Computed values

Calculations on a Ga atom (bonded to 5 O at 1.86 to 2.04 Å; 2.8 Å from the defect's centre; 1.0 Å into the amorphous InGa3Zn2O8 from the interface) at interstitial O (charge 0; 0.9 Å into the amorphous InGa3Zn2O8 from the interface) in a stack of non-crystalline Al2O3 layer over a non-crystalline InGa3Zn2O8 underlayer with HSE06 ΔSCF (remark: atoms' shifts narrowly missed their lab check; one small model of the interface) yield a Ga 2p binding energy shift relative to the average inside the defect-free amorphous InGa3Zn2O8 of 0.36 eV.
With rev-vdW-DF2 on r2SCAN+rVV10 geometries, we obtain for one O atom on free-standing graphene with a divacancy whose 4 rim atoms each carry one H (remark: r2SCAN+rVV10 missed the one such barrier measured; a trap on the path costs more to leave; only between two bound sites, not for getting free; partly strain, at r2SCAN+rVV10's lattice constant) an activation barrier for migration from the landing site through the 2D layer of 0.91 eV.
Calculations on an ordered alloy with O on 1 of 8 N sites in AlN (P6_3mc, no. 186) (wurtzite structure, neutral Al8N7O cell of symmetry P1) with DFT (r2SCAN) (remark: a metastable form, as the cell has a lower one with no load) yield an average lattice parameter a referred to the host unit cell of 3.104 Å, a mean c lattice constant per host cell of 5.051 Å, an average lattice angle α of the host cell of 89.12 deg, a mean cell angle β of the host's cell of 90.89 deg, a mean interaxial angle γ of the host cell of 120.22 deg and a local magnetic moment on O of 0.10 Bohr magnetons.
Calculations on the ligand transfer F* + Hacac → acac* + HF, which hands acac to a top Li atom (originally bonded to 5 F) on LiF(100) (1.18 nm² cell) with r2SCAN+rVV10 (remark: the saddle may be that of another motion) yield a Bader charge of the reacting Li at the TS of 0.92 e, a Bader charge of the reacting F at the TS of -0.80 e and a Bader charge of the reacting H at the TS of 0.75 e.
With r2SCAN molecular dynamics, we obtain for one impact of a neutral 5 eV Cl atom on clean TiN(100) (normal incidence, impact line 1.08 Å from a top N atom and 1.12 Å from a Ti atom 0.2 Å below the top, slab at 0 K) (remark: not checked against measurements; an atom too slow to escape was removed all the same; one trajectory, not a mean) a residual broken-bond count in the slab of 0.00.
With HSE06 on r2SCAN geometries, we obtain for a Zn atom (bonded to 4 O; 4.00 Å from the defect) at interstitial H (charge -1; as H on metal; nearest metals Zn at 1.6 Å, In at 2.2 Å, Zn at 2.4 Å, Zn at 3.1 Å and In at 3.3 Å) in amorphous InZnO_x (In/Zn = 1/2) (remark: such values missed their lab check; a learned potential made the glass; usually not the lowest form at this charge) a ⁶⁷Zn quadrupole coupling constant (C_Q) of -15.1 MHz.
Calculations on an N atom (bonded to 4 Ga at 1.92 to 1.97 Å; 3.2 Å from the defect's centre; 4.2 Å into the GaN from the interface at the Ga face (0001) of GaN) at an N vacancy (charge -1; 4.2 Å into the GaN from the interface at the Ga face (0001) of GaN) in a stack of pseudomorphic Al0.25Ga0.75N on GaN(0001) with PBEsol ΔSCF on HSE06 geometries (remark: atoms' shifts narrowly missed their lab check; one small model of the interface; the alloy is an ordered stand-in) yield a N 1s CLS vs. the mean BE in the defect-free GaN interior of -0.54 eV, an initial-state N 1s CLS vs. the mean line of the defect-free GaN interior of -0.42 eV and a final-state contribution to the N 1s binding-energy shift relative to the mean line inside defect-free GaN of -0.12 eV.
With r2SCAN+rVV10, we obtain for the etch step *TaCl2 + *Cl → TaCl3(g) (the Ta is an adatom, and takes Cl from the terrace) on Ta(110) with 0.8×10¹⁴ cm⁻² Cl adsorbed on the terrace (surface unit cell of 1.23 nm²) (remark: not checked against measurements; a higher saddle may lie on the way; the saddle may be that of another motion) a kinetic barrier of 0.78 eV and an overall barrier height with desorption, max(E_j − E_i) for state j after state i of 5.76 eV.